{"formula": "4H-SiC", "case": "O_i–F_C center, 4H polytype, charge 0, spin 1/2, on the quasi-cubic site of C, about Cs symmetry, nucleus: F with 2 Si at 1.77 Å, part of the defect, 1.77 Å from the atom with the most spin", "xc": "PBEsol on HSE06 geometries", "remark": "probably depends on the cell's size; in a test radical the isotropic part was over 25% off the all-electron value", "isotropic ¹⁹F hyperfine coupling constant [MHz]": 491, "¹⁹F axial hyperfine parameter (A∥ − a_iso)/2 [MHz]": 9.30}
{"formula": "RuAl", "sg": "Pm-3m", "case": "off-center C on the Al site", "xc": "r²SCAN + defect scattering theory", "remark": "not checked against measurements", "dilute-limit defect resistivity per at.% [μΩ cm per at.%]": 5.41}
{"formula": "β-Si3N4(0001) with 6.0 NH2 and 6.0 NH per nm²", "case": "reaction N-H* + Ta(NMe2)5 → N-Ta(NMe2)4* + HNMe2 (first ligand exchange), 1.50 nm² cell", "xc": "ωB97M-V//r²SCAN+rVV10", "remark": "r2SCAN+rVV10 missed its lab check on barriers; includes a rearrangement after desorption", "overall activation energy, largest rise from any state to a later one, with desorption included [eV]": 1.59}
{"formula": "alpha-quartz SiO2", "sg": "P3221", "case": "O_i–Sn_Si center, q = -2", "xc": "r²SCAN", "remark": "such values missed their lab check", "ΔE_B(O 1s) w.r.t. perfect bulk (initial-state approx., 1 atom, 1.0 Å from defect center) [eV]": -2.93, "ΔE_B(O 1s) w.r.t. perfect bulk (initial-state approx., 1 atom, 2.0 Å from defect center) [eV]": -2.96, "ΔE_B(O 1s) w.r.t. perfect bulk (initial-state approx., 1 atom, 2.2 Å from defect center) [eV]": -2.62, "ΔE_B(O 1s) w.r.t. perfect bulk (initial-state approx., 1 atom, 2.7 Å from defect center) [eV]": -2.29, "ΔE_B(O 1s) w.r.t. perfect bulk (initial-state approx., 1 atom, 2.8 Å from defect center) [eV]": -2.20, "ΔE_B(O 1s) w.r.t. perfect bulk (initial-state approx., 1 atom, 3.0 Å from defect center) [eV]": -2.26}
{"formula": "hfac ligand decomposition on Rh(111) (hfac* → CF3C(O)CC(CF3)O* + H*)", "case": "hfac: hexafluoroacetylacetonate", "xc": "r²SCAN+rVV10//rev-vdW-DF2", "remark": "not checked against measurements; the slab's lower magnetic state isn't used", "ΔE_rxn (species adsorbed separately) [eV]": 0.27}
{"formula": "InGaZnO4 in a low-density amorphous state at 5.53 g/cm³", "case": "O atom (bonded to 2 Ga and 1 Zn; 3.16 Å from the defect) at an O vacancy holding two H (charge +2; as one H on metal and a hydroxyl; the missing O was bonded to 2 In and 2 Zn; nearest metals In at 1.9 Å, In at 2.1 Å, Zn at 2.4 Å, Zn at 3.1 Å and Ga at 3.6 Å)", "xc": "LAK on r²SCAN geometries", "remark": "such values missed their lab check; a learned potential made the glass", "nuclear quadrupole coupling constant C_Q of ¹⁷O [MHz]": 4.71}
{"formula": "amorphous Al2O3 with 7.2 OH per 100 Å² of surface", "case": "MoCl5 adsorbed on a full inhibitor layer of (dimethylamino)trimethylsilane (bound by SiMe3(NMe2) + H* → SiC3H9* + C2H7N; 2.7 per nm²), 1.11 nm² periodic slab model", "xc": "transition-state theory on r²SCAN+rVV10", "remark": "not checked against measurements; one patch of a glass that a learned potential made; the slab has a lower form; with estimated vibrations", "Arrhenius desorption activation energy of the intact molecule at 400 °C [eV]": 0.53, "log10 A (s⁻¹), molecular desorption, 400 °C": 16.5, "log10 of the first-order rate constant for molecular desorption in s⁻¹ at 250 °C": 11.4, "log10 of the first-order rate constant for molecular desorption in s⁻¹ at 400 °C": 12.6}
{"formula": "gas-phase dissociative ionization e⁻ + CH2=CMeCOOMe → CH3C(CH2)CO2⁺ (as loosely held pieces) + CH3 + 2 e⁻", "case": "parent molecule: methyl methacrylate", "xc": "ωB97M-V//ωB97X-D3(BJ)", "0 K thermochemical threshold energy [eV]": 12.77}
{"formula": "interstitial Ir atom in fluorinated silicate glass (SiOF) containing 7% F", "case": "averaged over the lowest-energy site in each cell", "xc": "r²SCAN+rVV10 on r²SCAN geometries", "remark": "not checked against measurements; the glass is a bond-switching model", "(2+/+) defect level above the top of the valence band [eV]": 1.34, "(+/0) defect level above the top of the valence band [eV]": 2.36, "(0/-) defect level above the top of the valence band [eV]": 4.35}
{"formula": "Ni2In3", "sg": "P-3m1", "case": "single-crystalline, specularity parameter p = 0, average over crystal orientations", "xc": "RPBE + a Boltzmann size-effect model", "remark": "not checked against measurements; its bulk resistivity comes from a calculation that missed its lab check", "resistivity of a 5 nm wide square wire at 295 K [μΩ cm]": 41.6, "resistivity of a 10 nm wide square wire at 295 K [μΩ cm]": 25.6, "resistivity of a 20 nm wide square wire at 295 K [μΩ cm]": 17.5, "resistivity of a 50 nm wide square wire at 295 K [μΩ cm]": 12.6}
{"formula": "W", "sg": "Im-3m", "case": "freestanding 0.48-nm-thick (100)-oriented thin film, at 300 K, for charge transport in the [001] direction in a slab of 3 atomic planes", "xc": "PBEsol + non-self-consistent spin-orbit coupling on rescaled r²SCAN geometries", "remark": "not checked against measurements; functionals differ widely on its moments; run without spin, though it may be magnetic", "G_ball/W [G₀/nm]": 9.95, "area-specific ballistic conductance G_bal/A [×10¹⁵ S/m²]": 1.63, "conductance per unit cross section relative to bulk in the ballistic limit": 1.83, "CRTA conductivity divided by the bulk value at identical τ": 0.835}
{"formula": "bare Mo(110) surface", "case": "reaction MoOCl4 → MoCl4* + O* at a full inhibitor layer of butanethiol (bound by BuSH → C4H9S* + ½ H2; 5.9 per nm²), 1.54 nm² periodic slab model", "xc": "optB88-vdW//r²SCAN+rVV10", "remark": "not checked against measurements; the inhibitors move aside, over an unknown barrier", "reaction energy with the products still adsorbed, referenced to the separated reactants [eV]": -1.44}
{"formula": "cyclo[C(C)CCHCHCHCH]* on Ru(10-15)", "xc": "rev-vdW-DF2", "remark": "this method missed its lab check", "ΔE_f [CH4(g)/H2(g) reference] [eV]": 5.57}
{"formula": "the product complex of the gas-phase ligand exchange GeCl4 + AlH3 → GeHCl3 + AlH2Cl", "case": "singlet", "xc": "ωB97X-D3(BJ)", "germanium–chlorine distance for the bond that the reaction cleaves [Å]": 3.35, "Mayer bond index of the Ge-Cl bond that the reaction cleaves": 0.09, "aluminum–hydrogen distance for the bond that the reaction cleaves [Å]": 4.03, "Mayer bond index of the Al-H bond that the reaction cleaves": 0.00, "Ge–H distance (bond formed in the reaction) [Å]": 1.51, "Mayer bond order of the new Ge–H bond made by the reaction": 0.91}
{"formula": "CoSi", "sg": "P213", "case": "vacancy-mediated Co self-diffusion jump, 2.7 Å hop along (0.21, -0.29, 0.5) in fractional coordinates", "xc": "r²SCAN", "remark": "not checked against measurements", "saddle-point energy relative to the initial state [eV]": 3.40}
{"formula": "gas-phase dissociation RhH(chd) → RhH + chd", "case": "chd: 1,3-cyclohexadiene", "xc": "ωB97M-V//ωB97X-D3(BJ)", "remark": "not checked against measurements", "bond dissociation energy (BDE) at 0 K [eV]": 1.96}